Computed values

Crystal  Symmetry  System  Theory  Remark  Result
GaAlSb₂  P4̄m2  substitutional Si impurity at the Ga site, an ordered alloy  r2SCAN+rVV10  -  Bader charge of the Si atom (defect charge +1) 0.22 e
rutile TiO2  P42/mnm  Mo on Ti's site, net spin 2 μB at charge 0 and 3 μB at charge -1, in a metastable form at charge 0  DD-r2SCAN  depends on the cell's size  mass-weighted displacement ΔQ between the charge states (0/-1) 1.83 amu^½ Å; largest displacement of an atom between the charge states (0/-1) 0.09 Å
AlN  -  Al-site vacancy neighboring a substitutional Zn impurity at the Al site, charge 0, spin 1, about Cs symmetry, nucleus: Zn with 4 N at 1.98 to 2.04 Å, part of the defect, 3.16 Å from the atom with the most spin  DD-PBE0 on HSE06 geometries  the ground state is unsure; may be spin-contaminated; the isotropic part lacks core polarization  isotropic ⁶⁷Zn hyperfine coupling a 10.1 MHz; axial ⁶⁷Zn hyperfine coupling b (A∥ = a + 2b) 1.12 MHz
amorphous gallium zinc oxide with an atomic Ga:Zn ratio of 1:5  -  O atom (bonded to 1 Ga and 3 Zn; 2.89 Å from the defect) at interstitial H (charge -1; as H on metal; nearest metals Zn at 1.6 Å, Zn at 1.6 Å, Zn at 2.8 Å, Zn at 2.9 Å and Zn at 3.2 Å)  LAK on r2SCAN geometries  such values missed their lab check; a learned potential made the glass; usually not the lowest form at this charge; includes a lasting rearrangement of the glass  quadrupole coupling C_Q of ¹⁷O -2.50 MHz
Ti₃SiC₂  P6₃/mmc  vacancy-mediated migration of Nb, on Si's site, paired with a vacancy of Si  optB86b-vdW on r2SCAN geometries  the same calculation in r2SCAN missed its lab check; diffusion in real samples may be far faster  activation energy of diffusion with equilibrium vacancies (against bulk Si) 3.34 eV
a regular As-As bond near the interface of Al2O3 on As-terminated In0.5Ga0.5As(001)  -  1.2 Å into the In0.5Ga0.5As from interface 1, the upper As-terminated (001) face of In0.5Ga0.5As against Al2O3, total charge 0, reaction: among the atoms of As-As + NH3, a step that breaks As-Al, O-Al and N-H and forms As-H  DFT (r2SCAN)  one path at one site in one model; the reactants have a lower arrangement; the products have a lower arrangement; not checked against measurements  reaction energy (final less initial state) 0.14 eV
HfZrO₄  Pc  N interstitial defect, net spin 0 μB at charge +1 and 1 μB at charge 0  DD-r2SCAN  -  transition level above valence band (+1/0) 2.41 eV; transition level below conduction band (+1/0) 3.92 eV
Al(C2H5)2Cp adsorbed on Al-terminated NiAl(100)  -  -  optB88-vdW//rev-vdW-DF2  the same calculation in rev-vdW-DF2 missed its lab check; an adsorbate's ring lies on the surface, and has nearly left its metal  formation energy (against Al(C2H5)2Cp(g)) -2.99 eV; formation energy (against Al(s), CH4(g) and H2(g)) 5.43 eV
cubic Sc2O3  Ia-3  Al on Sc's site next to a vacancy of O, charge +2, on the Sc site with 6 O at 2.08 to 2.16 Å  DFT (r2SCAN)  such values missed their lab check, which had only other elements  initial-state Sc 2p binding-energy shift from the perfect crystal (one atom 2.8 Å from the defect's centre, the lower in value of 2 sorts there) 0.36 eV; initial-state Sc 2p binding-energy shift from the perfect crystal (one atom 2.8 Å from the defect's centre, the higher in value of 2 sorts there) 0.44 eV; initial-state Sc 2p binding-energy shift from the perfect crystal (one atom 3.2 Å from the defect's centre) 0.37 eV; initial-state Sc 2p binding-energy shift from the perfect crystal (one atom 3.5 Å from the defect's centre) 0.49 eV; initial-state Sc 2p binding-energy shift from the perfect crystal (mean over 2 atoms 3.6 Å from the defect's centre) 0.60 eV
amorphous indium gallium oxide with an atomic In:Ga ratio of 1:2  -  H atom (neighbours Ga at 1.60 Å (which has 3 O), In at 1.94 Å (5 O); nearest O at 2.62 and 2.62 Å) at an O vacancy holding one H (charge +1; as H on metal; the missing O was bonded to 1 In and 2 Ga; nearest metals Ga at 1.7 Å, In at 2.0 Å, Ga at 2.6 Å, Ga at 3.3 Å and In at 3.4 Å)  DFT (r2SCAN)  such values missed their lab check, which had only other elements; a learned potential made the glass  quadrupole coupling C_Q of ²H 0.097 MHz; field-gradient asymmetry η 0.11
elementary step Si₃H₈* → SiH₃SiHSiH₃* + H* on NiSi(111) (Ni/Si termination, CH₂CHCH₂ precoverage 1.7 nm⁻²)  -  1.16 nm² cell  rev-vdW-DF2  this method missed its lab check on clean surfaces' barriers; getting through the layer probably has a higher barrier  activation barrier from the adsorbed reactant 0.10 eV; reverse activation barrier from the separately adsorbed products 1.40 eV; energy of the transition state relative to the gas-phase reactant -0.53 eV
Ni3Si  Pm-3m  La on Ni's site  optB86b-vdW on r2SCAN geometries  not checked against measurements  solution energy (against bulk La and bulk Ni) 3.68 eV
Ge-doped ZnO (P63mc, 2.08% of Zn sites substituted, 8.8×10²⁰ cm⁻³)  -  periodic array of neutral dopants, at the undoped r2SCAN lattice, site symmetry 3m, no spin-orbit coupling  LAK on r2SCAN geometries  the same calculation in HSE06 missed its lab check  calculated change in the band gap on doping (between the host-like band edges) -0.122 eV
SiO2 on Si(001) (model 2)  -  O atom (bonded to 2 Si at 1.61 Å with an angle of 128°; 2.3 Å from the defect's centre; 0.1 Å into the amorphous SiO2 from the interface) at a regular Si-Si bond with added Cl (charge 0; spin moment 1 μB; 1.0 Å into the Si from the interface) in a stack  r2SCAN ΔSCF on HSE06 geometries  atoms' shifts narrowly missed their lab check; one small model of the interface; the mean of any spin-split line; the named bond stays whole, and another breaks  core-level O 1s binding-energy shift (relative to the mean line inside the amorphous SiO2 without the defect) -0.66 eV
PbZrO3  Pbam  Ge on Pb's site, on the 4g site with 4 O neighbours at a mean 2.50 Å, in the growth that favours it most, with chemical potentials relative to the elements of -0.8 eV for Ge and 0 eV for Pb  r2SCAN with HSE06 band edges  not checked against measurements  formation energy with Fermi level at valence band top (charge +2) -1.97 eV; formation energy with Fermi level at valence band top (charge +1) 0.21 eV; formation energy with Fermi level at valence band top (charge 0) 1.29 eV; formation energy with Fermi level at valence band top (charge -1) 5.45 eV; formation energy with Fermi level at valence band top (charge -2) 8.75 eV; formation energy with Fermi level in mid gap 1.29 eV
free-standing β-Ga₂O₃ (100) slab (C2/m phase) with 6 cation layers  -  indexed on a 12.2 × 3.0 × 5.8 Å cell, 2×1 cell, bare, doped with 1 Sc for Ga per 35 Å² cell, dopants in the outermost cation layer  LDA on r2SCAN+rVV10 geometries  not checked against measurements  solution energy (taking up bixbyite Sc2O3 and giving off β-Ga2O3) 0.130 eV per Sc; change on doping in the vacuum-level step (face near the dopants minus far face) -0.30 eV
amorphous indium zinc oxide with an atomic In:Zn ratio of 2:1  -  O atom (bonded to 3 In and 1 Zn; 3.60 Å from the defect) at interstitial H (charge +1; as a hydroxyl; nearest metals Zn at 2.5 Å, In at 2.6 Å, In at 2.7 Å, In at 3.1 Å and Zn at 3.1 Å)  HSE06 on r2SCAN geometries  such values missed their lab check; a learned potential made the glass; includes a lasting rearrangement of the glass  quadrupole coupling C_Q of ¹⁷O 2.56 MHz
gas-phase dissociation NbCl5(PMe3)⁻ → NbCl4(PMe3) + Cl⁻  -  -  ωB97M-V//ωB97X-D3(BJ)  not checked against measurements  dissociation energy at 0 K 2.27 eV
ScAl7N8  Cm  Bi on Sc's site, an ordered alloy  hybrid DFT (HSE06)  -  emission width at 300 K (hole capture at charge 0) 0.62 eV
dissociation of SiH₃Cl* into SiH₃* and Cl* on the Si-terminated (112) surface of tetragonal WSi₂ precovered with 8.0 Cl atoms/nm²  -  1.24 nm² cell  RPBE//rev-vdW-DF2  the surface itself rearranges; the layer has a lower arrangement that the search missed; may include a further rebuilding of the surface; the reactant is unbound in this method, so this means little  activation barrier from the adsorbed reactant 2.94 eV
clean NbN(100) surface after uptake of 1.3 H atoms/nm²  -  0.78 nm² cell  RPBE//r2SCAN+rVV10  -  work function 3.55 eV; change in work function from the unmodified surface 0.55 eV
PtAl₂  Fm3̄m  fluorite-type structure, under a constant hydrostatic tension of 2 GPa, in tension along [111], other stresses relaxed, stress and strain counted from the hydrostatic state  DFT (r2SCAN)  past the first instability in r2SCAN  transverse strain (along [1-10], at 32.5% tensile strain) -8.4 %; transverse strain (along [1-10], at 35% tensile strain) -8.6 %
polar orthorhombic HfO₂  Pca2₁  substitutional Ti impurity at the Hf site neighboring a substitutional Sr impurity at the Hf site, in its lowest form at each charge  DD-r2SCAN  the pair may not be bound; the supercell may bias an open shell's anisotropy; not checked against measurements  lowest principal value of the elastic dipole (positive if it expands the crystal) (charge -3, Fermi level at the valence band top) 15.8 eV; middle principal value of the elastic dipole (positive if it expands the crystal) (charge -3, Fermi level at the valence band top) 21.5 eV; highest principal value of the elastic dipole (positive if it expands the crystal) (charge -3, Fermi level at the valence band top) 30.8 eV
α-AlF3(01-12) at its fivefold site  -  ligand transfer F* + SiCl3(CH3) → Cl* + SiFCl2(CH3), which hands Cl to a top Al atom (originally bonded to 5 F), 1.92 nm² cell  rev-vdW-DF2//r2SCAN+rVV10  not checked against measurements; the ligand ends on another atom  reaction energy (from the most strongly bound state found to the separated products) 1.16 eV